Computed values

Compound & Theory & Minimum adsorbate–surface Pt–Si distance [Å] & d$_{min}$(Pt_ads-Pt_surf) [Å] & Intramolecular Pt–C bond length of the adsorbed species [Å] & Intramolecular C–H bond length of the adsorbed species [Å] \\
\hline
Pt(CH3) adsorbed on Si-terminated PtSi(011) (axes b < a < c) & rev-vdW-DF2 & 2.30 & 2.88 & 2.05 & 1.10 \\